Task: estimate the HSE06 hybrid DFT result for In_i near the a-HfO2/a-In3GaZn2O8 interface (1.0 Å into the amorphous HfO2 from interface 1, bonded to 4 O at charge +3, bonded to 1 In + 3 O at charge +1) (remark: one site in one model; a metastable level; includes a wider rearrangement of the stack; not converged with the cell's size; this method missed its lab check).
Answer: trap energy ET − EV for the +3/+2 transition, with respect to the a-In3GaZn2O8 valence band 2.14 eV, (+3/+2) charge transition level below the CBM of amorphous In3GaZn2O8 0.13 eV, trap energy ET − EV for the +3/+2 transition, with respect to the a-HfO2 valence band 2.56 eV, (+3/+2) charge transition level below the CBM of amorphous HfO2 2.99 eV, trap energy ET − EV for the +2/+1 transition, with respect to the a-In3GaZn2O8 valence band 1.32 eV and (+2/+1) charge transition level below the CBM of amorphous In3GaZn2O8 0.94 eV

Q: What does HISS give for O-site C near the a-Al2O3/a-In3GaZn2O8 interface (in the amorphous Al2O3, 0.3 Å away from interface 1) (remark: one site in one model; one charge is only metastable; includes a wider rearrangement of the stack; an unsure charge correction; the same calculation in HSE06 missed its lab check)?
A: The trap energy ET − EV for the +6/+4 transition, with respect to the a-In3GaZn2O8 valence band is 3.24 eV.